Relaxed structures from a DFT study of these cases:
- Mg on Ga's site with added H near the interface of pseudomorphic Al0.25Ga0.75N on GaN(0001)
- Mg on Ga's site near the interface of pseudomorphic Al0.25Ga0.75N on GaN(0001)

They can include metastable forms and reference structures, such as a clean host or a free molecule. Learned potentials proposed many of the starting structures, and made any amorphous part.

A periodic cell (Al20Ga139MgN160, net moment 1 μB), relaxed in HSE06:
320
Lattice="12.7344 0 0 0 11.0283 0 0 0 25.7721" pbc="T T T"
N 0 1.841 0.715
N 3.183 1.839 0.67
N 6.367 1.841 0.714
N 9.55 1.838 0.671
N 1.589 4.594 0.715
N 4.777 4.594 0.714
N 7.957 4.595 0.713
N 11.144 4.594 0.716
N 0 7.353 0.672
N 3.183 7.355 0.715
N 6.367 7.353 0.669
N 9.55 7.355 0.714
N 1.593 10.109 0.715
N 4.772 10.109 0.715
N 7.96 10.109 0.716
N 11.141 10.109 0.716
Ga 1.596 0.922 1.337
Ga 4.77 0.922 1.336
Ga 7.963 0.922 1.337
Ga 11.137 0.922 1.338
Ga 3.183 3.671 1.337
Ga 6.367 3.677 1.349
Ga 9.55 3.671 1.337
Ga 1.587 6.436 1.337
Ga 4.78 6.436 1.336
Ga 7.954 6.436 1.335
Ga 11.146 6.436 1.337
Ga 0 9.185 1.338
Ga 6.366 9.185 1.336
Ga 9.55 9.19 1.35
Ga -0.001 3.676 1.351
Ga 3.183 9.191 1.35
N 1.592 0.92 3.294
N 4.772 0.92 3.294
N 7.959 0.92 3.295
N 11.139 0.92 3.295
N 3.182 3.674 3.294
N 6.366 3.676 3.302
N 9.549 3.674 3.294
N 12.733 3.676 3.303
N 1.588 6.434 3.295
N 4.776 6.434 3.294
N 7.956 6.434 3.294
N 11.143 6.434 3.295
N 3.182 9.19 3.303
N 6.365 9.188 3.294
N 9.549 9.19 3.303
N 12.733 9.188 3.295
Ga 3.182 1.838 3.933
Ga 6.365 1.837 3.929
Ga 9.549 1.838 3.933
Ga 12.733 1.837 3.93
Ga 1.591 4.595 3.93
Ga 4.773 4.596 3.929
Ga 7.958 4.596 3.929
Ga 11.14 4.596 3.93
Ga 3.182 7.351 3.93
Ga 6.366 7.352 3.933
Ga 9.549 7.351 3.93
Ga 12.733 7.352 3.934
Ga 1.589 10.11 3.93
Ga 4.775 10.11 3.929
Ga 7.956 10.109 3.93
Ga 11.142 10.11 3.93
N 3.181 1.837 5.888
N 6.365 1.837 5.886
N 9.549 1.838 5.888
N 12.732 1.837 5.887
N 1.59 4.595 5.886
N 4.773 4.595 5.886
N 7.957 4.595 5.886
N 11.14 4.595 5.888
N 3.181 7.351 5.887
N 6.365 7.351 5.888
N 9.548 7.351 5.887
N 12.732 7.351 5.889
N 1.589 10.109 5.887
N 4.773 10.109 5.886
N 7.956 10.108 5.887
N 11.14 10.109 5.888
Ga 1.589 0.918 6.522
Ga 4.773 0.918 6.521
Ga 7.956 0.918 6.52
Ga 11.141 0.918 6.522
Ga 3.181 3.676 6.521
Ga 6.365 3.675 6.521
Ga 9.548 3.676 6.521
Ga 12.732 3.675 6.521
Ga 1.59 6.432 6.522
Ga 4.772 6.432 6.521
Ga 7.957 6.432 6.522
Ga 11.139 6.432 6.523
Ga 3.181 9.19 6.521
Ga 6.364 9.19 6.521
Ga 9.548 9.189 6.522
Ga 12.732 9.19 6.522
N 1.588 0.918 8.478
N 4.772 0.918 8.476
N 7.955 0.918 8.475
N 11.14 0.918 8.478
N 3.179 3.675 8.477
N 6.364 3.675 8.479
N 9.547 3.675 8.477
N 12.732 3.675 8.48
N 1.588 6.431 8.478
N 4.771 6.432 8.477
N 7.955 6.432 8.478
N 11.138 6.432 8.48
N 3.179 9.189 8.479
N 6.363 9.189 8.477
N 9.548 9.188 8.481
N 12.732 9.189 8.478
Ga 3.18 1.837 9.112
Ga 6.364 1.835 9.112
Ga 9.547 1.836 9.11
Ga 12.732 1.835 9.114
Ga 1.59 4.594 9.114
Ga 4.77 4.594 9.112
Ga 7.956 4.594 9.114
Ga 11.139 4.593 9.111
Ga 9.546 7.349 9.115
Ga 3.18 7.35 9.113
Ga 6.363 7.351 9.111
Ga 12.732 7.351 9.11
Ga 1.588 10.109 9.115
Ga 4.772 10.109 9.112
Ga 7.954 10.11 9.111
Ga 11.141 10.109 9.112
N 3.179 1.837 11.066
N 6.363 1.832 11.068
N 9.547 1.835 11.063
N 12.732 1.834 11.072
N 1.591 4.595 11.072
N 4.768 4.594 11.066
N 7.957 4.594 11.071
N 11.138 4.593 11.068
N 3.178 7.349 11.069
N 9.544 7.347 11.077
N 6.362 7.351 11.066
N 12.731 7.351 11.066
N 1.586 10.109 11.072
N 4.772 10.11 11.068
N 7.952 10.112 11.066
N 11.143 10.109 11.071
Ga 1.591 0.919 11.71
Ga 4.769 0.919 11.709
Ga 7.956 0.92 11.709
Ga 11.137 0.92 11.707
Ga 3.18 3.672 11.71
Ga 6.36 3.672 11.694
Ga 9.548 3.67 11.707
Ga 12.732 3.674 11.698
Ga 1.587 6.432 11.709
Ga 4.77 6.431 11.705
Ga 7.946 6.428 11.71
Ga 11.143 6.428 11.697
Ga 3.18 9.189 11.698
Ga 6.362 9.19 11.704
Ga 9.545 9.194 11.687
Ga 12.732 9.187 11.708
N 6.356 3.67 13.635
N 12.732 3.674 13.647
N 3.179 9.188 13.647
N 9.546 9.197 13.64
N 1.618 0.934 13.671
N 4.738 0.935 13.668
N 7.985 0.937 13.67
N 11.112 0.933 13.668
N 3.178 3.641 13.67
N 9.555 3.633 13.661
N 1.554 6.448 13.671
N 4.794 6.446 13.659
N 7.918 6.444 13.682
N 11.17 6.443 13.665
N 6.362 9.165 13.658
N 12.73 9.152 13.671
Ga 9.542 7.352 14.223
Al 3.18 1.838 14.274
Ga 6.359 1.838 14.288
Al 9.549 1.833 14.275
Ga 12.733 1.837 14.287
Ga 1.588 4.592 14.288
Ga 4.775 4.594 14.288
Ga 7.952 4.565 14.297
Ga 11.139 4.584 14.287
Ga 3.179 7.352 14.288
Al 6.343 7.366 14.276
Al 12.729 7.35 14.268
Ga 1.591 10.107 14.288
Ga 4.768 10.109 14.291
Ga 7.95 10.111 14.287
Ga 11.14 10.109 14.283
N 6.298 7.407 16.134
N 3.176 1.842 16.17
N 9.56 1.815 16.169
N 0.003 1.87 16.244
N 6.351 1.854 16.243
N 7.934 4.48 16.214
N 1.558 4.576 16.246
N 4.807 4.578 16.244
N 11.173 4.565 16.246
N 3.164 7.387 16.244
N 12.731 7.353 16.169
N 9.712 7.48 16.188
N 1.617 10.091 16.246
N 4.727 10.104 16.245
N 7.982 10.094 16.246
N 11.124 10.097 16.242
Ga 7.958 0.929 16.849
Ga 9.537 3.647 16.848
Al 0.004 3.667 16.849
Ga 3.188 3.67 16.85
Al 6.373 3.659 16.837
Ga 4.785 6.448 16.843
Mg 7.888 6.39 16.84
Al 3.18 9.19 16.846
Ga 6.347 9.182 16.848
Ga 1.6 0.923 16.851
Ga 4.757 0.922 16.853
Ga 11.142 0.931 16.856
Ga 1.591 6.428 16.857
Ga 11.194 6.393 16.884
Ga 0.003 9.184 16.857
Al 9.552 9.261 16.872
N 0.002 3.675 18.74
N 6.37 3.677 18.736
N 3.182 9.19 18.739
N 9.552 9.198 18.748
N 1.625 0.938 18.808
N 4.741 0.94 18.81
N 7.991 0.94 18.807
N 11.113 0.937 18.811
N 3.185 3.641 18.807
N 9.555 3.634 18.809
N 11.181 6.448 18.819
N 1.56 6.452 18.81
N 4.812 6.455 18.806
N 0 9.152 18.81
N 6.365 9.159 18.81
N 7.943 6.463 18.869
Ga 0.003 1.846 19.416
Al 3.185 1.841 19.412
Al 9.55 1.838 19.414
Ga 6.367 1.851 19.412
Ga 1.587 4.59 19.415
Ga 4.788 4.595 19.407
Ga 7.958 4.604 19.41
Ga 11.148 4.582 19.421
Al 0.006 7.353 19.421
Ga 3.191 7.36 19.413
Al 6.381 7.354 19.415
Ga 9.546 7.36 19.428
Ga 1.601 10.106 19.415
Ga 4.768 10.107 19.414
Ga 7.958 10.109 19.418
Ga 11.14 10.108 19.423
N 3.183 1.84 21.302
N 9.552 1.837 21.304
N 0.003 7.353 21.306
N 6.363 7.358 21.311
N 0.001 1.877 21.373
N 6.367 1.876 21.371
N 1.56 4.577 21.372
N 4.809 4.578 21.369
N 7.929 4.572 21.378
N 11.176 4.577 21.376
N 3.184 7.391 21.371
N 9.562 7.396 21.386
N 1.625 10.092 21.372
N 4.742 10.093 21.372
N 7.992 10.092 21.375
N 11.113 10.093 21.376
Ga 1.601 0.925 21.976
Ga 4.768 0.925 21.974
Ga 7.966 0.925 21.976
Ga 11.136 0.926 21.978
Al 0.002 3.677 21.978
Ga 3.186 3.67 21.973
Al 6.368 3.677 21.975
Ga 9.55 3.667 21.977
Ga 1.587 6.438 21.976
Ga 4.784 6.439 21.975
Ga 7.953 6.439 21.965
Ga 11.153 6.438 21.981
Ga 0.002 9.183 21.979
Al 3.184 9.191 21.976
Ga 6.366 9.184 21.977
Al 9.553 9.194 21.982
N 1.626 0.939 23.932
N 4.741 0.94 23.931
N 7.993 0.941 23.933
N 11.109 0.94 23.934
N 3.184 3.637 23.931
N 9.552 3.637 23.934
N 0.001 3.676 23.871
N 6.366 3.677 23.869
N 1.558 6.454 23.933
N 4.809 6.453 23.933
N 7.925 6.454 23.929
N 11.179 6.453 23.937
N 0 9.151 23.934
N 3.183 9.191 23.87
N 6.367 9.153 23.934
N 9.551 9.194 23.875
Ga 0.001 1.844 24.534
Al 3.184 1.839 24.542
Ga 6.367 1.845 24.533
Al 9.551 1.839 24.544
Ga 1.588 4.593 24.534
Ga 4.78 4.593 24.533
Ga 7.954 4.595 24.53
Ga 11.147 4.593 24.535
Al 0.001 7.353 24.545
Ga 3.184 7.358 24.534
Al 6.368 7.353 24.54
Ga 9.55 7.358 24.532
Ga 1.597 10.107 24.534
Ga 4.771 10.108 24.533
Ga 7.963 10.109 24.535
Ga 11.139 10.108 24.536

A periodic cell (Al20Ga139MgN160, net moment 1 μB), relaxed in HSE06:
320
Lattice="12.7344 0 0 0 11.0283 0 0 0 25.7721" pbc="T T T"
N -0.001 1.84 0.712
N 3.183 1.838 0.667
N 6.367 1.84 0.711
N 9.55 1.838 0.667
N 1.589 4.594 0.712
N 4.777 4.594 0.711
N 7.957 4.594 0.71
N 11.143 4.594 0.711
N -0.001 7.352 0.667
N 3.184 7.354 0.711
N 6.367 7.352 0.665
N 9.55 7.354 0.71
N 1.593 10.108 0.712
N 4.773 10.108 0.711
N 7.96 10.108 0.711
N 11.14 10.108 0.711
Ga 1.596 0.922 1.336
Ga 4.77 0.922 1.336
Ga 7.963 0.922 1.337
Ga 11.137 0.922 1.337
Ga -0.001 3.676 1.35
Ga 3.183 3.67 1.336
Ga 6.367 3.676 1.349
Ga 9.55 3.67 1.337
Ga 1.586 6.436 1.337
Ga 4.78 6.436 1.337
Ga 7.953 6.436 1.337
Ga 11.147 6.436 1.337
Ga -0.001 9.184 1.337
Ga 3.183 9.19 1.349
Ga 6.367 9.184 1.337
Ga 9.55 9.19 1.35
N 1.593 0.92 3.292
N 4.773 0.92 3.292
N 7.96 0.92 3.292
N 11.139 0.92 3.292
N 3.183 3.674 3.292
N 6.366 3.676 3.3
N 9.55 3.674 3.292
N 12.733 3.676 3.3
N 1.589 6.434 3.292
N 4.777 6.434 3.292
N 7.956 6.434 3.292
N 11.143 6.434 3.292
N -0.001 9.188 3.292
N 3.183 9.19 3.3
N 6.367 9.188 3.292
N 9.55 9.19 3.3
Ga -0.001 1.837 3.931
Ga 3.183 1.838 3.934
Ga 6.366 1.837 3.931
Ga 9.55 1.838 3.935
Ga 1.592 4.596 3.931
Ga 4.774 4.596 3.932
Ga 7.959 4.596 3.932
Ga 11.141 4.596 3.932
Ga -0.001 7.352 3.934
Ga 3.183 7.351 3.931
Ga 6.367 7.352 3.935
Ga 9.55 7.351 3.932
Ga 1.59 10.11 3.931
Ga 4.776 10.11 3.931
Ga 7.957 10.109 3.932
Ga 11.142 10.11 3.931
N -0.001 1.838 5.886
N 3.183 1.838 5.887
N 6.366 1.838 5.886
N 9.55 1.838 5.888
N 1.591 4.595 5.886
N 4.775 4.595 5.887
N 7.958 4.596 5.886
N 11.141 4.596 5.887
N 3.183 7.352 5.886
N 6.367 7.352 5.888
N 9.55 7.352 5.886
N 12.733 7.352 5.888
N 1.591 10.109 5.886
N 4.775 10.109 5.886
N 7.958 10.109 5.887
N 11.142 10.109 5.886
Ga 1.59 0.919 6.524
Ga 4.775 0.919 6.524
Ga 7.958 0.919 6.524
Ga 11.142 0.919 6.524
Ga -0.001 3.676 6.524
Ga 3.183 3.676 6.524
Ga 6.367 3.676 6.525
Ga 9.549 3.677 6.526
Ga 1.591 6.433 6.524
Ga 4.775 6.433 6.525
Ga 7.958 6.433 6.526
Ga 11.14 6.433 6.526
Ga -0.001 9.191 6.524
Ga 3.183 9.19 6.524
Ga 6.366 9.19 6.526
Ga 9.55 9.19 6.526
N 1.59 0.919 8.478
N 4.774 0.919 8.478
N 7.957 0.919 8.478
N 11.141 0.919 8.478
N 3.182 3.676 8.477
N 6.367 3.677 8.482
N 9.548 3.677 8.48
N 12.733 3.676 8.48
N 1.591 6.433 8.478
N 4.775 6.434 8.48
N 7.958 6.433 8.48
N 11.14 6.434 8.48
N -0.001 9.191 8.478
N 3.182 9.19 8.48
N 6.366 9.189 8.48
N 9.549 9.189 8.482
Ga -0.001 1.837 9.116
Ga 3.182 1.838 9.114
Ga 6.366 1.837 9.117
Ga 9.549 1.838 9.115
Ga 1.592 4.596 9.116
Ga 4.773 4.596 9.117
Ga 7.959 4.598 9.123
Ga 11.14 4.596 9.117
Ga 9.548 7.35 9.123
Ga 3.183 7.351 9.116
Ga 6.368 7.351 9.12
Ga 12.733 7.352 9.114
Ga 1.589 10.11 9.117
Ga 4.775 10.11 9.117
Ga 7.957 10.11 9.117
Ga 11.143 10.11 9.117
N -0.001 1.836 11.072
N 3.182 1.838 11.066
N 6.366 1.835 11.072
N 9.549 1.838 11.067
N 1.593 4.596 11.071
N 4.771 4.596 11.071
N 7.96 4.599 11.079
N 11.139 4.596 11.072
N 9.547 7.348 11.079
N -0.001 7.353 11.066
N 3.182 7.35 11.07
N 6.369 7.351 11.074
N 1.588 10.111 11.072
N 4.776 10.111 11.071
N 7.956 10.112 11.072
N 11.144 10.111 11.071
Ga 1.592 0.92 11.711
Ga 4.771 0.92 11.711
Ga 7.96 0.92 11.713
Ga 11.14 0.92 11.71
Ga 3.182 3.674 11.711
Ga 6.365 3.676 11.701
Ga 9.55 3.674 11.713
Ga 12.733 3.677 11.7
Ga 1.589 6.434 11.71
Ga 4.775 6.433 11.711
Ga 7.955 6.434 11.735
Ga 11.144 6.434 11.713
Ga 3.182 9.19 11.7
Ga 6.366 9.19 11.712
Ga 9.55 9.192 11.701
Ga 12.733 9.188 11.712
N 0 3.677 13.647
N 6.36 3.671 13.645
N 3.181 9.19 13.647
N 9.551 9.198 13.645
N 1.62 0.936 13.671
N 4.74 0.937 13.669
N 7.987 0.938 13.673
N 11.115 0.937 13.669
N 3.181 3.642 13.671
N 9.555 3.637 13.669
N 1.561 6.449 13.668
N 4.797 6.448 13.666
N 11.177 6.449 13.669
N 7.927 6.451 13.705
N -0.001 9.155 13.671
N 6.364 9.164 13.667
Ga 0 1.841 14.287
Al 3.181 1.839 14.273
Ga 6.363 1.837 14.29
Al 9.553 1.835 14.275
Ga 1.589 4.595 14.287
Ga 4.776 4.594 14.289
Ga 7.955 4.574 14.304
Ga 11.143 4.595 14.289
Al 0.002 7.352 14.274
Ga 3.18 7.353 14.289
Al 6.347 7.363 14.287
Ga 9.566 7.365 14.304
Ga 1.592 10.109 14.288
Ga 4.77 10.11 14.289
Ga 7.959 10.108 14.29
Ga 11.142 10.111 14.29
N 3.177 1.843 16.169
N 9.561 1.819 16.17
N 0.004 1.879 16.244
N 6.353 1.851 16.246
N 7.926 4.48 16.242
N 1.56 4.578 16.245
N 4.803 4.575 16.248
N 11.174 4.577 16.248
N 0.017 7.353 16.169
N 3.165 7.388 16.245
N 6.286 7.399 16.16
N 9.632 7.436 16.242
N 1.62 10.096 16.245
N 4.727 10.105 16.245
N 7.99 10.091 16.248
N 11.128 10.109 16.246
Mg 7.955 6.434 16.709
Ga 1.597 0.925 16.845
Ga 4.755 0.922 16.845
Ga 7.965 0.921 16.84
Ga 11.145 0.926 16.845
Al 0 3.679 16.841
Ga 3.181 3.67 16.844
Al 6.367 3.656 16.834
Ga 9.548 3.652 16.835
Ga 1.584 6.436 16.845
Ga 4.772 6.445 16.834
Ga 11.16 6.447 16.835
Ga 0.001 9.18 16.842
Al 3.178 9.189 16.839
Ga 6.352 9.187 16.834
Al 9.568 9.199 16.834
N 0.001 3.676 18.738
N 6.358 3.667 18.738
N 3.179 9.19 18.737
N 9.555 9.202 18.738
N 1.623 0.938 18.806
N 4.734 0.94 18.807
N 7.99 0.939 18.805
N 11.116 0.94 18.808
N 3.18 3.639 18.806
N 9.559 3.629 18.806
N 1.558 6.448 18.807
N 11.186 6.449 18.806
N 4.793 6.45 18.805
N 0 9.151 18.806
N 6.359 9.166 18.805
N 7.928 6.451 18.988
Ga 0.002 1.848 19.409
Al 3.179 1.84 19.408
Ga 6.36 1.835 19.407
Al 9.555 1.829 19.406
Ga 7.952 4.523 19.411
Ga 1.584 4.591 19.409
Ga 4.776 4.59 19.405
Ga 11.153 4.589 19.406
Al 0.008 7.353 19.407
Ga 3.171 7.361 19.407
Al 6.302 7.389 19.412
Ga 9.609 7.393 19.412
Ga 1.596 10.107 19.407
Ga 4.757 10.114 19.406
Ga 7.963 10.109 19.404
Ga 11.145 10.114 19.408
N 3.182 1.838 21.299
N 9.551 1.836 21.298
N 0.001 7.353 21.299
N 6.365 7.353 21.298
N 0 1.876 21.369
N 6.365 1.873 21.367
N 1.559 4.577 21.369
N 4.806 4.575 21.367
N 7.927 4.573 21.37
N 11.175 4.576 21.368
N 3.183 7.39 21.368
N 9.553 7.39 21.37
N 1.623 10.091 21.368
N 4.741 10.09 21.368
N 7.991 10.092 21.366
N 11.111 10.091 21.368
Ga 1.598 0.923 21.972
Ga 4.764 0.923 21.972
Ga 7.966 0.925 21.971
Ga 11.137 0.924 21.972
Al 0.001 3.675 21.973
Ga 3.18 3.666 21.971
Al 6.358 3.671 21.973
Ga 9.559 3.662 21.973
Ga 1.584 6.437 21.972
Ga 4.774 6.431 21.972
Ga 7.952 6.437 21.97
Ga 11.158 6.433 21.974
Ga 0.001 9.182 21.972
Al 3.182 9.191 21.973
Ga 6.367 9.192 21.972
Al 9.551 9.199 21.973
N 1.625 0.939 23.929
N 4.74 0.939 23.928
N 7.993 0.938 23.927
N 11.108 0.939 23.928
N 3.183 3.636 23.928
N 9.55 3.636 23.928
N -0.001 3.676 23.866
N 6.367 3.676 23.864
N 1.557 6.453 23.929
N 4.81 6.453 23.927
N 7.924 6.452 23.924
N 11.176 6.453 23.928
N 6.367 9.15 23.926
N -0.001 9.15 23.928
N 3.183 9.19 23.866
N 9.55 9.19 23.864
Ga 0 1.843 24.532
Al 3.183 1.838 24.541
Ga 6.367 1.842 24.531
Al 9.55 1.837 24.541
Ga 1.587 4.592 24.532
Ga 4.779 4.592 24.531
Ga 7.954 4.592 24.531
Ga 11.147 4.592 24.532
Al 0 7.353 24.541
Ga 3.182 7.358 24.531
Al 6.367 7.352 24.539
Ga 9.55 7.357 24.532
Ga 1.596 10.107 24.532
Ga 4.769 10.107 24.531
Ga 7.963 10.107 24.531
Ga 11.139 10.107 24.531

A periodic cell (Al20Ga139MgN160, charge +1), relaxed in HSE06:
320
Lattice="12.7344 0 0 0 11.0283 0 0 0 25.7721" pbc="T T T"
N -0.001 1.84 0.712
N 3.183 1.838 0.668
N 6.366 1.84 0.712
N 9.55 1.838 0.668
N 1.589 4.594 0.713
N 4.776 4.594 0.713
N 7.956 4.594 0.71
N 11.144 4.594 0.713
N -0.001 7.352 0.669
N 3.182 7.354 0.713
N 6.366 7.352 0.666
N 9.55 7.354 0.71
N 1.593 10.108 0.713
N 4.772 10.108 0.713
N 7.96 10.109 0.713
N 11.14 10.108 0.713
Ga 1.596 0.922 1.332
Ga 4.77 0.922 1.332
Ga 7.963 0.922 1.332
Ga 11.137 0.922 1.332
Ga -0.001 3.676 1.345
Ga 3.183 3.67 1.332
Ga 6.367 3.676 1.344
Ga 9.55 3.671 1.331
Ga 1.586 6.436 1.332
Ga 4.78 6.436 1.331
Ga 7.954 6.436 1.33
Ga 11.146 6.436 1.331
Ga -0.001 9.185 1.332
Ga 3.183 9.19 1.345
Ga 6.367 9.184 1.331
Ga 9.55 9.19 1.344
N 1.593 0.92 3.292
N 4.773 0.92 3.292
N 7.96 0.92 3.292
N 11.14 0.92 3.292
N -0.001 3.676 3.3
N 3.183 3.674 3.292
N 6.366 3.676 3.299
N 9.55 3.674 3.291
N 1.589 6.434 3.292
N 4.776 6.434 3.291
N 7.956 6.435 3.29
N 11.143 6.435 3.291
N -0.001 9.188 3.292
N 3.183 9.19 3.3
N 6.366 9.188 3.291
N 9.55 9.191 3.299
Ga -0.001 1.837 3.927
Ga 3.182 1.837 3.93
Ga 6.366 1.837 3.926
Ga 9.55 1.838 3.929
Ga 1.591 4.595 3.927
Ga 4.773 4.595 3.926
Ga 7.959 4.596 3.926
Ga 11.14 4.596 3.926
Ga 3.182 7.351 3.927
Ga 6.366 7.352 3.929
Ga 9.549 7.351 3.926
Ga 12.733 7.352 3.93
Ga 1.589 10.11 3.927
Ga 4.775 10.109 3.927
Ga 7.957 10.109 3.926
Ga 11.142 10.109 3.926
N 0 1.837 5.884
N 3.184 1.837 5.886
N 6.367 1.837 5.884
N 9.551 1.837 5.886
N 1.592 4.594 5.884
N 4.775 4.594 5.884
N 7.959 4.594 5.883
N 11.142 4.594 5.884
N 0 7.351 5.886
N 3.184 7.351 5.884
N 6.367 7.351 5.885
N 9.551 7.351 5.883
N 1.592 10.108 5.884
N 4.776 10.108 5.884
N 7.959 10.108 5.884
N 11.143 10.108 5.884
Ga 1.592 0.917 6.522
Ga 4.776 0.917 6.521
Ga 7.959 0.917 6.52
Ga 11.144 0.918 6.521
Ga 0.001 3.675 6.521
Ga 3.184 3.675 6.521
Ga 6.368 3.675 6.52
Ga 9.551 3.675 6.521
Ga 1.593 6.431 6.521
Ga 4.776 6.431 6.521
Ga 7.96 6.431 6.52
Ga 11.143 6.432 6.521
Ga 0.001 9.189 6.521
Ga 3.184 9.189 6.521
Ga 6.368 9.189 6.521
Ga 9.552 9.188 6.52
N 1.591 0.918 8.476
N 4.775 0.919 8.475
N 7.959 0.919 8.474
N 11.143 0.919 8.475
N 0 3.676 8.477
N 3.182 3.676 8.475
N 6.367 3.676 8.477
N 9.55 3.677 8.475
N 1.591 6.432 8.475
N 4.775 6.433 8.476
N 7.959 6.433 8.475
N 11.142 6.433 8.476
N 0 9.19 8.476
N 3.183 9.19 8.477
N 6.367 9.19 8.476
N 9.551 9.19 8.477
Ga -0.001 1.836 9.116
Ga 3.183 1.837 9.114
Ga 6.366 1.836 9.114
Ga 9.55 1.837 9.112
Ga 1.592 4.595 9.116
Ga 4.773 4.594 9.114
Ga 7.959 4.596 9.117
Ga 11.141 4.595 9.114
Ga 9.549 7.35 9.117
Ga -0.001 7.352 9.113
Ga 3.182 7.35 9.115
Ga 6.367 7.35 9.114
Ga 1.59 10.109 9.117
Ga 4.775 10.109 9.115
Ga 7.957 10.109 9.114
Ga 11.143 10.109 9.115
N 0.001 1.835 11.07
N 3.183 1.837 11.065
N 6.367 1.833 11.068
N 9.551 1.836 11.063
N 1.594 4.595 11.07
N 4.771 4.594 11.066
N 7.961 4.596 11.071
N 11.141 4.595 11.067
N 3.182 7.349 11.068
N 9.549 7.348 11.071
N 0.001 7.352 11.064
N 6.368 7.35 11.066
N 1.59 10.109 11.072
N 4.776 10.11 11.068
N 7.957 10.111 11.066
N 11.146 10.11 11.069
Ga 1.594 0.919 11.715
Ga 4.774 0.918 11.714
Ga 7.962 0.919 11.714
Ga 11.142 0.919 11.713
Ga 0 3.675 11.703
Ga 3.184 3.672 11.714
Ga 6.367 3.673 11.699
Ga 9.552 3.672 11.712
Ga 1.591 6.433 11.714
Ga 4.777 6.431 11.71
Ga 7.958 6.432 11.727
Ga 11.146 6.432 11.713
Ga 0.001 9.186 11.715
Ga 3.185 9.188 11.704
Ga 6.369 9.188 11.71
Ga 9.552 9.189 11.7
N 0 3.677 13.647
N 6.359 3.672 13.638
N 3.183 9.189 13.648
N 9.551 9.199 13.639
N 1.62 0.936 13.671
N 4.742 0.936 13.669
N 7.987 0.939 13.67
N 11.115 0.937 13.668
N 3.18 3.641 13.67
N 9.555 3.639 13.662
N 1.561 6.45 13.669
N 4.796 6.446 13.66
N 11.177 6.449 13.662
N 7.928 6.451 13.683
N 0 9.156 13.671
N 6.366 9.164 13.661
Ga -0.001 1.841 14.292
Al 3.181 1.838 14.278
Ga 6.363 1.839 14.294
Al 9.551 1.838 14.278
Ga 1.589 4.595 14.293
Ga 4.776 4.594 14.292
Ga 7.954 4.58 14.306
Ga 11.14 4.596 14.293
Al -0.001 7.351 14.279
Ga 3.183 7.351 14.296
Al 6.352 7.358 14.284
Ga 9.559 7.361 14.308
Ga 1.592 10.107 14.293
Ga 4.773 10.108 14.295
Ga 7.96 10.107 14.293
Ga 11.14 10.11 14.295
N 6.285 7.398 16.142
N 3.179 1.841 16.172
N 9.561 1.822 16.171
N 0.004 1.879 16.246
N 6.353 1.85 16.246
N 7.924 4.481 16.221
N 1.561 4.577 16.247
N 4.803 4.574 16.246
N 11.173 4.578 16.247
N 0.017 7.352 16.172
N 3.168 7.385 16.248
N 9.632 7.437 16.222
N 1.622 10.095 16.247
N 4.732 10.101 16.247
N 7.991 10.09 16.246
N 11.129 10.111 16.247
Ga 7.967 0.92 16.846
Al 6.375 3.66 16.839
Ga 9.539 3.662 16.843
Al 12.733 3.68 16.847
Ga 4.787 6.445 16.846
Mg 7.958 6.434 16.83
Ga 11.149 6.45 16.845
Ga 0.002 9.18 16.849
Al 3.183 9.187 16.847
Ga 6.361 9.174 16.846
Al 9.57 9.189 16.84
Ga 1.599 0.925 16.852
Ga 4.76 0.92 16.854
Ga 11.144 0.928 16.854
Ga 3.185 3.67 16.851
Ga 1.586 6.435 16.855
N 6.363 3.672 18.741
N 12.733 3.678 18.741
N 3.181 9.19 18.741
N 9.553 9.197 18.741
N 1.622 0.939 18.809
N 4.738 0.938 18.812
N 7.99 0.94 18.807
N 11.112 0.941 18.812
N 3.18 3.64 18.809
N 9.55 3.638 18.809
N 1.558 6.452 18.813
N 4.803 6.453 18.812
N 11.176 6.455 18.81
N 0 9.154 18.809
N 6.363 9.158 18.811
N 7.924 6.456 18.892
Al 3.181 1.839 19.411
Ga 6.365 1.846 19.409
Al 9.549 1.84 19.407
Ga 12.733 1.848 19.412
Ga 1.583 4.593 19.412
Ga 4.782 4.593 19.406
Ga 7.949 4.604 19.405
Ga 11.143 4.595 19.405
Al 6.373 7.348 19.415
Ga 3.183 7.359 19.412
Ga 9.537 7.356 19.409
Al 12.731 7.353 19.41
Ga 1.597 10.106 19.41
Ga 4.767 10.105 19.411
Ga 7.964 10.104 19.405
Ga 11.134 10.106 19.411
N 3.18 1.84 21.303
N 9.55 1.838 21.302
N -0.001 7.354 21.304
N 6.355 7.359 21.318
N -0.001 1.877 21.372
N 6.364 1.873 21.371
N 1.558 4.577 21.372
N 4.805 4.577 21.371
N 7.925 4.569 21.381
N 11.173 4.578 21.371
N 3.179 7.39 21.373
N 9.557 7.395 21.383
N 1.622 10.093 21.371
N 4.739 10.093 21.373
N 7.989 10.092 21.37
N 11.111 10.094 21.372
Ga 1.597 0.924 21.971
Ga 4.765 0.924 21.97
Ga 7.965 0.924 21.968
Ga 11.135 0.925 21.97
Ga 3.182 3.669 21.97
Al 6.364 3.675 21.971
Ga 9.549 3.668 21.969
Al 12.732 3.678 21.971
Ga 1.582 6.438 21.971
Ga 4.777 6.438 21.973
Ga 7.95 6.439 21.954
Ga 11.149 6.439 21.971
Al 3.181 9.191 21.972
Ga 6.364 9.186 21.972
Al 9.551 9.193 21.972
Ga 12.733 9.183 21.971
N 1.623 0.94 23.931
N 4.739 0.94 23.931
N 7.991 0.941 23.93
N 11.107 0.94 23.93
N 3.181 3.638 23.931
N 9.55 3.638 23.931
N 6.363 3.676 23.869
N 12.732 3.677 23.869
N 1.555 6.454 23.932
N 4.805 6.453 23.934
N 7.923 6.454 23.926
N 11.175 6.453 23.933
N 3.181 9.191 23.869
N 6.365 9.155 23.933
N 9.548 9.194 23.87
N 12.732 9.152 23.931
Al 3.181 1.839 24.537
Ga 6.365 1.843 24.527
Al 9.549 1.838 24.536
Ga 12.732 1.844 24.527
Ga 1.585 4.593 24.527
Ga 4.776 4.592 24.528
Ga 7.952 4.595 24.523
Ga 11.145 4.593 24.527
Ga 3.18 7.358 24.529
Al 6.365 7.353 24.533
Ga 9.547 7.357 24.523
Al 12.732 7.353 24.538
Ga 1.593 10.107 24.528
Ga 4.768 10.108 24.528
Ga 7.961 10.108 24.528
Ga 11.137 10.108 24.528
